{"compound": "Mo(110) with half a monolayer of O adsorbed at three-fold hollows in a (2×1) pattern", "system": "surface Mo atom (bonded to 2 O and 10 Mo, and to C of the adsorbate; 1.1 Å below the adsorbate-free surface's top heavy atom) beside reacted GaMe3 (split into C2H6Ga (on O) and CH3 (on Mo)), 0.89 nm⁻² coverage", "method": "PBEsol ΔSCF on r2SCAN+rVV10 geometries", "remark": "its lab check passed, but had no case like this; other products may be lower", "core-level Mo 3d5/2 binding energy (from the Fermi level, calibrated to one measured line) [eV]": 228.32, "core-level Mo 3d5/2 binding-energy shift (relative to the substrate's own line) [eV]": 0.42}